Calculated properties

formula  space group  case  functional  remark  result
baddeleyite (zirconia)  -  Pt_Zr, spin-polarized, total moment 2 μB at charge state +2 and 1 μB at charge state +1  hybrid DFT (HSE06)  the same atoms are lower as another defect; the host itself traps this carrier about as well  transition level ε(+/2+) measured from the VBM 0.27 eV; transition level ε(+/2+) measured down from the CBM 5.02 eV
an As vacancy with added H near the interface of pseudomorphic In0.5Ga0.5As on InP(001)  -  0.8 Å into the In0.5Ga0.5As from interface 1  hybrid DFT (HSE06)  one site in one model; not checked against measurements  reaction energy ΔE of passivation by atom exchange with H2 molecules, for a Fermi level in the middle of the In0.5Ga0.5As band gap (ΔE < 0 if exothermic) -0.11 eV
wurtzite ZnO  P63mc  Re on Zn's site, charge +2, spin 3/2, about Cs symmetry, nucleus: Re with 5 O at 1.92 to 2.09 Å, part of the defect and with the most spin  hybrid DFT (HSE06)  transition-metal guests' couplings missed their lab check; the orbital term is left out, and may be large  anisotropic ¹⁸⁷Re hyperfine constant b (A∥ = a + 2b) -17.6 MHz
amorphous Ga-Zn oxide (Ga:Zn = 5:1)  -  O atom (neighbours Ga at 1.85 Å (which has 4 O), Ga at 1.91 Å (5 O), Ga at 1.95 Å (5 O)), defect-free, quenched sample 5, 1 eV broadening, energy scale calibrated to ZnO's measured peak  LAK with a full core hole on r2SCAN geometries  not checked against measurements; a learned potential made the glass  O K-edge absorption intensity at the top of peak 1 of 3 (as a cross section) 1.46 Mb; oxygen K-edge photoabsorption cross section at peak 2 of 3 0.61 Mb; O K-edge XANES peak cross-section (peak 3 of 3) 0.51 Mb
Σ35 (513)[11-2] symmetric tilt grain boundary in fcc Cu  -  0 K tensile test along the boundary normal without Poisson contraction, 40-site bicrystal, smallest width 4.4 Å, boundary separation 12 Å, cutoff energy 450 eV, strain referenced to the pristine bicrystal length, tensile positive  DFT (r2SCAN)  -  normal stress at 18% elongation 17.8 GPa; normal stress at 21% elongation 18.7 GPa; normal stress at 21.75% elongation 14.2 GPa
gaseous MoCl5(OSiMe3)  -  name: pentachloro(trimethylsiloxo)molybdenum  r2SCAN-D4//ωB97X-D3(BJ)  not checked against measurements; the ion is at best metastable  adiabatic IE 9.18 eV
amorphous Ga2O3  -  O atom (bonded to 3 Ga; 2.86 Å from the defect) (the lower in coupling of 2 such) at interstitial H (charge +1; as a hydroxyl; nearest metals Ga at 2.3 Å, Ga at 2.4 Å, Ga at 2.4 Å, Ga at 2.5 Å and Ga at 2.9 Å)  LAK on r2SCAN geometries  such values missed their lab check; a learned potential made the glass  ¹⁷O C_Q 4.84 MHz
Si–O bond cleavage in Si(OSiH3)(OH)2-OSiH3 (a cluster model of SiO2) by OH⁻ in aqueous solution  -  no added explicit water, 1 mol L⁻¹ etchant, associative reaction path  DLPNO-CCSD(T)/CBS//B3LYP-D4 plus ωB97M-V/SMD solvation  this method missed its lab check; with so few waters the separated reactants lie too high, so the etchant seems too reactive  G(reactant complex) − G(separated reactants) at 25 °C -53.9 kJ/mol; Gibbs free energy of the first transition state (Si-O bond formation and H transfer) relative to the separated reactants at 25 °C 6.7 kJ/mol; Gibbs free energy of the intermediate (adduct) relative to the separated reactants at 25 °C -49.3 kJ/mol; Gibbs free energy of TS2 (Si–O bond cleavage) relative to the separated reactants at 25 °C -21.3 kJ/mol; free energy of the product complex with respect to the isolated reactants at 25 °C -44.2 kJ/mol
HfSiO4 (hafnium silicate)  I41/amd  N_O-N_O complex, charge +1, spin 1/2, about C1 symmetry, nucleus: Si with 3 O at 1.60 to 1.61 Å and 1 N at 1.78 Å, 1.78 Å from the atom with the most spin  DD-PBE0 on HSE06 geometries  a lower, rearranged state exists; the isotropic part lacks core polarization  ²⁹Si isotropic hyperfine coupling constant 22.4 MHz; axial spin-dipolar term b of the ²⁹Si A-tensor (A∥ = a_iso + 2b) -0.69 MHz
InP (indium phosphide)  F-43m  ordered alloy with Al substituting for 1 of 8 In atoms, F-43m In7AlP8 cell, zero net charge, [111] tensile loading, transverse and shear stresses relaxed  DFT (r2SCAN)  -  deformation energy ΔE at 15% strain in tension 173.4 meV atom⁻¹; deformation energy ΔE at 16.3% strain in tension 198.9 meV atom⁻¹; deformation energy ΔE at 17.5% strain in tension 222.0 meV atom⁻¹; deformation energy ΔE at 18.8% strain in tension 245.9 meV atom⁻¹; deformation energy ΔE at 20% strain in tension 268.8 meV atom⁻¹
a single Co adatom on Al(111) with Ag in a quarter of its top layer  -  -  RPBE  the same calculation in r2SCAN+rVV10 missed its lab check on metal adatoms; the adatom is metastable, as it's lower once it enters or rearranges the surface; functionals disagree on its spin; the added element's arrangement is assumed  adsorption energy relative to the free atom (negative = bound) -3.051 eV
alpha-alumina  -  Rh_Al, charge -1, spin 1/2, about C1 symmetry, nucleus: O with 3 Al at 1.77 to 1.89 Å and 1 Rh at 2.16 Å, 2.16 Å from the atom with the most spin  hybrid DFT (HSE06)  -  p-orbital spin population in the atom's PAW sphere 0.063 electrons
uncovered (111) face of rhodium  -  band of the bend of CH bonded to two C and Ru (the 5th highest in wavenumber of 6 such; 2 modes per cell) at the reacting site after the step RuCp2 → Ru(C5H5)* + C5H5*, in-plane cell area of 1.0 nm²  r2SCAN+rVV10  not checked against measurements; the product may have lower forms  integrated IR absorption intensity per cell, polarised along the surface normal 0.4 km/mol
ordered Hf0.5Zr0.5O2  Pc  Ta_Hf-Vac_O complex, polar orthorhombic phase, Hf and Zr in alternate (001) planes, charge -2, spin 1/2, on the O site with 1 Hf and 2 Zr at a mean 2.11 Å, about C1 symmetry, nucleus: O with 1 Hf at 2.05 Å, 1 Ta at 2.12 Å and 1 Zr at 2.15 Å, 2.12 Å from the atom with the most spin  DD-PBE0 on HSE06 geometries  the sign means little, as η is near 1  e²qQ/h for ¹⁷O -2.03 MHz
2×1-reconstructed Si(001) with all other surface sites terminated by Cl  -  reaction GeH3SiH3(g) → GeH2SiH3* + H* (dissociative adsorption) at the two atoms of one dimer (bare Si and bare Si), in-plane supercell area of 2.36 nm²  transition-state theory on r2SCAN+rVV10  this method missed its lab check on barriers  base-10 logarithm of the forward reaction rate constant (s⁻¹) from the adsorbed complex at 800 °C 10.9; base-10 logarithm of the forward reaction rate constant (s⁻¹) from the adsorbed complex at 1000 °C 11.1
gas-phase silylation WH2Cp2 + Si2Cl6 → WH(SiCl3)Cp2 + SiHCl3  -  -  transition-state theory with Eckart tunneling on ωB97M-V//ωB97X-D3(BJ)  not checked against measurements; part of the path wasn't followed, so the barrier may be higher  log10(k_∞/k_coll) at 100 °C -17.3; log10(k_∞/k_coll) at 200 °C -15.0; log10(k_∞/k_coll) at 300 °C -13.5; log10(k_∞/k_coll) at 400 °C -12.5
ordered ZnSe0.25S0.75  P-43m  Ta_i, atomically ordered alloy  DD-RSH-CAM  a lower state may be missing; spin-orbit coupling matters here, and is left out; less sure for a partly filled d or f shell; a charge may not be stable; this method missed its lab check  transition level ε(3+/4+) measured from the VBM 0.07 eV; transition level ε(3+/4+) measured down from the CBM 3.63 eV
elementary step CH3OH* ⟶ CH2OH* + H* on a Ru(0001) surface precovered with trimethylenemethane, C(CH2)3, at 2.9 nm⁻²  -  1.02 nm² cell, tmm: trimethylenemethane  optB88-vdW//rev-vdW-DF2  the same calculation in rev-vdW-DF2 missed its lab check on clean surfaces' barriers  activation energy from the adsorbed reactant 0.98 eV; reverse activation barrier from the separately adsorbed products 0.59 eV; transition-state energy relative to the gas-phase reactant 0.65 eV
bare, unpassivated (100) TiN  -  C atom (in C2H6ClSi; bonded to 3 H and Si; one of 2 alike) of reacted SiMe2Cl2 (split into C2H6ClSi (on Ti) and Cl (on Ti)), at a coverage of 0.86/nm²  r2SCAN ΔSCF on r2SCAN+rVV10 geometries  not checked against measurements; other products may be lower  initial-state part of the C 1s shift (relative to C bonded to 3 H and Si in gaseous SiMe2Cl2, after adding the adsorbate-free surface's work function) -1.66 eV
homogeneous gas reaction in which IrH(PF3)3 oxidatively adds CH4 to afford IrH2(CH3)(PF3)3  -  -  PBE0-D3(BJ)//ωB97X-D3(BJ)  the same calculation in ωB97M-V missed its lab check on activation energies  enthalpy of activation at 298 K (singlet pathway, from separated reactants) 43.9 kJ/mol
a single Hf adatom at an A step (with a square microfacet) of Re(0001)  -  -  r2SCAN+rVV10  this method missed its lab check on barriers  migration barrier on the upper terrace, by hopping 0.131 eV; hop barrier for an adatom attached at the step's foot, moving along the step 0.203 eV; step-descent barrier by hopping, from the upper step edge 0.898 eV; ESB for a descending hop (descent transition state relative to terrace transition state) 0.915 eV; descent saddle-point energy for the exchange mechanism, relative to the upper-edge adsorption site 0.794 eV; Ehrlich-Schwoebel (ES) barrier, exchange mechanism, as descent saddle minus terrace saddle 0.810 eV
pristine (101) facet of anatase TiO2  -  Mg atom (bonded to 2 C, and to 2 O of the surface) of intact adsorbed MgCp2, at a coverage of 0.86/nm²  r2SCAN+rVV10  partly dissociated, with a bond stretched by over 18%  minimum Mg–C bond length 2.26 Å; longest Mg–C bond 2.40 Å; smallest r(Mg–O) to a substrate atom 1.98 Å; maximum bond length r_max(Mg–O_surf) 2.00 Å; height h above the top non-H atom of the adsorbate-free slab 1.1 Å
Cl_ad on NbSi2(10-12) (Si termination)  -  Cl coverage 1.0 atoms/nm², lowest-energy site  rev-vdW-DF2  a host atom moved far off its site  Cl height above the topmost atoms of the clean surface 0.57 Å; Cl–Nb NN distance 2.51 Å; Cl–Si NN distance 2.66 Å; net Bader charge of Cl -0.63 e
a-InGaZnO4 surface at a coverage of 6.9 OH/nm²  -  band of the O-H stretch of weakly hydrogen-bonded OH bonded to In and Zn (one mode per cell) at the reacting site after the step O-H* + O-SiH2(NHtBu)* → (O)2SiH2* + tBuNH2 (earlier: SiH2(NHtBu)2 binds at O-H and loses NHtBu as tBuNH2), in-plane cell area of 1.2 nm²  r2SCAN+rVV10  such values missed their lab check in r2SCAN+rVV10; one small patch, and a learned potential made the glass; the product may have lower forms; rough for a hydrogen-bonded group  anharmonic frequency (Morse estimate) 3525 cm⁻¹
dissociation of adsorbed CH3OH to adsorbed CH3O and H on Mo(321) with 1.8 preadsorbed acetylacetonate ligands per nm²  -  1.67 nm² cell, acac: acetylacetonate  rev-vdW-DF2  this method missed its lab check on clean surfaces' barriers; the layer has a lower arrangement that the search missed; any barrier to entering the layer is left out  transition-state energy relative to the gas-phase reactant -0.75 eV
gas-phase ion-pair formation e⁻ + SeMe(NHtBu) → SeMe⁻ + NHtBu⁺ (rearranged) + e⁻  -  -  r2SCAN-D4//ωB97X-D3(BJ)  not checked against measurements  thermochemical threshold E_th(0 K) 5.49 eV
Ir(111), with a quarter layer of O in fcc hollows (2×2)  -  Cl atom (bonded to Ga; one of 2 alike) of intact adsorbed GaCl3, coverage 0.98 per nm²  r2SCAN ΔSCF on r2SCAN+rVV10 geometries  its lab check passed, but had no case like this; at best metastable, as a reacted form is lower  Cl 2p3/2 binding energy (referenced to the Fermi level, calibrated to one measured line) 198.42 eV
amorphous mixed oxide of indium, gallium and zinc in the atomic proportions 10:1:1  -  In atom (bonded to 6 O; 3.84 Å from the defect) at an O vacancy with one H 3.1 Å away (charge -1; as H on metal; the missing O was bonded to 4 In; the metals nearest to the vacant site are In at 1.7 Å, In at 1.9 Å, In at 2.2 Å, In at 3.1 Å and In at 3.7 Å)  DFT (r2SCAN)  not checked against measurements; a learned potential made the glass; it may ionize in a larger cell; metals trap two of the electrons, and in HSE06 such forms are almost never as stable as charge +1; without the cell's charged background, about 0.2 eV higher per unit of positive charge; with the core hole its sign may differ  initial-state contribution to the In 1s binding energy shift from the average over In atoms in the defect-free film -0.05 eV; initial-state contribution to the In 1s binding energy shift, referenced to the same atom with no defect present -0.05 eV
3C-silicon carbide  F-43m  Mn_i, defect charge +2, spin moment 5 μ_B, concentration 1·10²⁰ cm⁻³, neglecting scattering by free electrons and holes  r2SCAN + T-matrix and Boltzmann transport  this method missed its lab check on dopants that give free carriers; the defect's scattering is probably a little low; leaves out scattering by the defect's spin or reorientation; may not be converged in the phonon mesh  phonon heat conductivity at a temperature of 200 K 328 W m-1 K-1; phonon heat conductivity at a temperature of 400 K 175 W m-1 K-1; phonon heat conductivity at a temperature of 600 K 125 W m-1 K-1
the aqueous equilibrium [CeF2(H2O)6]²⁺ + F⁻ ⇌ [CeF3(H2O)5]⁺ + H2O  -  -  r2SCAN-D4/SMD//B3LYP-D4 with 12 explicit outer waters  the same calculation in ωB97M-V/SMD missed its lab check; the method's mean absolute error on like measurements is 2.9 log units  binding constant expressed as log10 K at 25 °C 5.7
a-HfO2 with OH coverage of 6.7 nm⁻²  -  C atom (in C4H10O3P; bonded to 3 H and C) of reacted BuPO3H2 (split into C4H10O3P (on Hf) and H (on O)), at a coverage of 0.42/nm²  r2SCAN ΔSCF on r2SCAN+rVV10 geometries  its lab check passed, but had no case like this; one small patch, and a learned potential made the glass; other products may be lower  C 1s binding energy (referenced to the vacuum level of the adsorbate-free surface, calibrated to one measured line) 289.56 eV
ordered Mg0.75Cd0.25Te  P-43m  Ge_Te, atomically ordered alloy  DD-RSH-CAM  a further charge may be stable  max. stable charge state q 4 e; lowest stable charge state -2 e